Simulation summary

* tantalum-doped α-Ga2O3 (R-3c), 3.12% Ga-site substitution, 1.3×10²¹ cm⁻³, periodic array of neutral dopants, undoped r2SCAN lattice, site symmetry 1, no SOC: r²SCAN (remark: not checked against measurements; another form is close in energy, and other methods may prefer it) first moment of the lowest majority-spin Ta d conduction-band level above the VBM 4.12 eV, minimum energy of the lowest spin-majority Ta d level in the CB, measured from the valence band maximum 4.10 eV, top of the lowest majority-spin Ta d level in the conduction band above the valence band edge 4.13 eV, electron occupancy of the lowest spin-up (majority) Ta d level in the conduction band 100 %, Ta character of the lowest majority spin Ta d-derived conduction-band level 75 %